We ran r2SCAN on HfTa₃Co₂ (space group Fmm2, no. 42) and found that its bulk modulus is 210 GPa.